Crystal & Space group & System & Functional & Remark & Result \\
\hline
Ag$_2$PtCuAl$_2$ & C2, no. 5 & constrained to the Ir$_2$PtCuAl$_2$ lattice & AM05 & - & N(E) within ~0.2 eV of E$_F$ 0.253 states/eV per atom \\
Hf$_2$TiS$_5$Se & Cm, no. 8 & - & rVV10 & without LO-TO splitting & highest phonon wavenumber at q = 0 (without LO–TO splitting) 326 cm⁻¹ \\